formula & space group & system & method & remark & result \\
\hline
TaSiC2 & No. 160 & neutral carbon-on-silicon antisite defect, cell size N_atoms = 28 & DFT (r2SCAN) & - & DOS near EF (about ±0.4 eV) 0.344 states/eV per atom \\
NiZn & - & (110) film, about 8 Å thick, with Mn for the outermost Zn & BLYP & - & E_vac − EF 3.93 eV \\
WMoS3Se & Pm & sheet, 1 layer & PBE+D3(BJ) & doubtful & E_vac − E_CBM 4.19 eV \\
GaAl3PSb3 & Amm2 & - & PBE+D4 & - & bulk modulus 60 GPa \\
Ti4InAlC2 & No. 187 & neutral aluminum vacancy, (0001)-oriented, in-plane biaxial strain of -1.5%, supercell size 32 atoms & DFT (PBEsol) & - & DOS near EF (about ±0.4 eV) 0.505 states/eV per atom \\
Ga2PAs & P3m1 & - & DFT (LDA) & - & ΔHf -0.33 eV/atom \\
HPbOBr & Pnma & (100) surface, 10.9 Å film & DFT (r2SCAN) & - & calculated Eg (direct) 3.451 eV \\
HfWC & P3m1 & (11-20) surface, 6.2 Å film & DFT (PBE) & - & E_vac − EF 3.39 eV \\
GeBiSbTe4 & R3m & neutral Te-on-Bi antisite, 28-atom cell & rev-vdW-DF2 & - & average displacement of first-nearest-neighbor atoms away from the defect site 0.003 Å; largest host-atom relaxation distance 0.151 Å \\
Pt4GeSi(010) slab & No. 12 & d_slab = 4.0 Å & DFT (r2SCAN) & - & calculated bandgap energy 0.00 eV \\
Al2NP & No. 166 & neutral nitrogen vacancy, cell size N_atoms = 28 & DFT (PBE) & - & DOS near EF (about ±0.4 eV) 0.320 states/eV per atom \\
Ba2Sr2MoRuO8 & No. 38 & - & DFT (PBE) & - & cell parameter a 5.594 Å; lattice parameter b 5.598 Å; unit cell dimension c 13.28 Å \\